Simulation summary

1. GaN, manganese-vacancy pair (Mn_Ga–Va_N), charge +2, spin 3/2, about Cs symmetry, nucleus: Ga with 3 N at 1.89 to 1.90 Å, 3.48 Å from the atom with the most spin, mean of 2 alike: r2SCAN on HSE06 geometries (remark: may be spin-contaminated) ⁶⁹Ga quadrupole coupling constant 79.7 MHz, net unpaired spin inside the atomic Voronoi polyhedron -0.134 electrons
2. beta-Ga2O3 (space group C2/m), W on Ga's site, charge +1, spin 1, on the Ga site with 6 O at a mean 2.00 Å, about C1 symmetry, nucleus: Ga with 4 O at 1.82 to 1.86 Å, 3.41 Å from the atom with the most spin: r2SCAN on HSE06 geometries ⁶⁹Ga quadrupole coupling constant -22.2 MHz, net unpaired spin inside the atomic Voronoi polyhedron 0.008 electrons